compound  symmetry  method  E_f [eV/atom]
strontium gold aluminum germanide (Sr2Au4Al3Ge)  P-4m2  r²SCAN  -0.64
Sc4PdAu3 intermetallic  Pmmm  r²SCAN  -0.86